First-principles data

amorphous Ga-Zn-O with Ga:Zn = 1:1, Ga atom (bonded to 4 O; 3.87 Å from the defect) at interstitial H (charge -1; as a hydroxyl; nearest metals Zn at 2.6 Å, Ga at 2.6 Å, Zn at 2.7 Å, Zn at 2.8 Å and Ga at 2.9 Å) / HSE06 on r²SCAN geometries (remark: such values missed their lab check; a learned potential made the glass; metals trap two of the electrons) / quadrupole coupling C_Q of ⁷¹Ga 25.4 MHz
amorphous In-Ga-Zn oxide (In:Ga:Zn = 1:4:1), Ga atom (bonded to 4 O at 1.84 to 1.93 Å), defect-free, quenched sample 4 / LAK on r²SCAN geometries (remark: such values missed their lab check; a learned potential made the glass; the sign means little, as η is near 1) / quadrupole coupling C_Q of ⁷¹Ga 16.6 MHz
amorphous Ga-Zn oxide (Ga:Zn = 5:1), Ga atom (bonded to 4 O; 3.37 Å from the defect) at interstitial H (charge -1; as H on metal; nearest metals Ga at 1.7 Å, Ga at 1.9 Å, Ga at 2.7 Å, Ga at 3.3 Å and Ga at 3.4 Å) / r2SCAN (remark: such values missed their lab check; a learned potential made the glass; usually not the lowest form at this charge; the sign means little, as η is near 1) / quadrupole coupling C_Q of ⁷¹Ga 9.3 MHz / field-gradient asymmetry η 0.97
amorphous In-Ga-O with In:Ga = 1:5, Ga atom (bonded to 4 O at 1.83 to 1.92 Å), quenched sample no. 6, free of defects / LAK on r²SCAN geometries (remark: such values missed their lab check; a learned potential made the glass) / quadrupole coupling C_Q of ⁷¹Ga 20.1 MHz
amorphous Ga2O3, Ga atom (bonded to 5 O; 2.38 Å from the defect) at interstitial H (charge -1; as a hydroxyl; nearest metals Ga at 2.3 Å, Ga at 2.3 Å, Ga at 2.4 Å, Ga at 2.5 Å and Ga at 2.9 Å) / HSE06 on r²SCAN geometries (remark: such values missed their lab check; a learned potential made the glass; metals trap two of the electrons; includes a lasting rearrangement of the glass) / quadrupole coupling C_Q of ⁷¹Ga -17.5 MHz
amorphous Ga-Zn-O with Ga:Zn = 2:1, Ga atom (bonded to 4 O; 3.14 Å from the defect) at an O vacancy (charge 0; the missing O was bonded to 3 Ga; nearest metals Ga at 1.5 Å, Ga at 1.9 Å, Ga at 2.2 Å, Ga at 3.1 Å and Zn at 3.4 Å) / LAK on r²SCAN geometries (remark: such values missed their lab check; a learned potential made the glass; includes a lasting rearrangement of the glass) / quadrupole coupling C_Q of ⁷¹Ga -9.0 MHz
amorphous In-Ga-O with In:Ga = 1:1, Ga atom (bonded to 5 O; to 6 O without the defect; 3.30 Å from the defect) at interstitial H (charge +1; as a hydroxyl; nearest metals Ga at 2.3 Å, Ga at 2.5 Å, In at 2.7 Å, In at 2.8 Å and Ga at 3.3 Å) / HSE06 on r²SCAN geometries (remark: such values missed their lab check; a learned potential made the glass; includes a lasting rearrangement of the glass; the sign means little, as η is near 1) / quadrupole coupling C_Q of ⁷¹Ga -21.1 MHz
amorphous In-Ga oxide (In:Ga = 1:2), Ga atom (bonded to 4 O at 1.86 to 1.91 Å), defect-free, quenched sample 7 / r²SCAN with semicore states (remark: such values missed their lab check; a learned potential made the glass; the sign means little, as η is near 1) / quadrupole coupling C_Q of ⁷¹Ga 17.7 MHz
amorphous Ga-Zn-O with Ga:Zn = 1:5, Ga atom (bonded to 4 O; 2.53 Å from the defect) at interstitial H (charge +1; as a hydroxyl; nearest metals Zn at 2.5 Å, Ga at 2.5 Å, Zn at 2.5 Å, Zn at 2.6 Å and Zn at 2.7 Å) / HSE06 on r²SCAN geometries (remark: such values missed their lab check; a learned potential made the glass) / quadrupole coupling C_Q of ⁷¹Ga 27.8 MHz
amorphous In-Ga-Zn oxide (In:Ga:Zn = 4:1:1), Ga atom (bonded to 4 O; 3.82 Å from the defect) at an O vacancy (charge 0; the missing O was bonded to 2 In and 1 Ga; nearest metals Ga at 1.6 Å, In at 1.8 Å, In at 2.5 Å, In at 3.3 Å and In at 3.5 Å) / r2SCAN (remark: such values missed their lab check; a learned potential made the glass; the sign means little, as η is near 1) / quadrupole coupling C_Q of ⁷¹Ga 7.8 MHz / field-gradient asymmetry η 0.97
amorphous In-Ga-Zn oxide (In:Ga:Zn = 1:1:2), Ga atom (bonded to 5 O at 1.87 to 2.06 Å), defect-free, quenched sample 8 / r²SCAN with semicore states (remark: such values missed their lab check; a learned potential made the glass) / quadrupole coupling C_Q of ⁷¹Ga -4.8 MHz
amorphous mixed oxide of indium, gallium and zinc in the atomic proportions 2:3:1, Ga atom (bonded to 4 O; 3.86 Å from the defect) at an O vacancy with one H 3.4 Å away (charge -1; as H on metal; the missing O was bonded to 2 In, 1 Ga and 1 Zn; the metals nearest to the vacant site are In at 1.5 Å, In at 1.8 Å, In at 2.6 Å, In at 2.8 Å and Ga at 3.4 Å) / LAK on r²SCAN geometries (remark: such values missed their lab check; a learned potential made the glass; metals trap two of the electrons, and in HSE06 such forms are almost never as stable as charge +1) / quadrupole coupling C_Q of ⁷¹Ga -19.5 MHz